Calculated properties

GW (G0W0 from PBE) run on half-Heusler YPdSb finished: calculated band gap = 0.51 eV
GGA-PBEsol run on In4Al2As5Sb (space group Cm) finished: volume = 27.3 Å³ per atom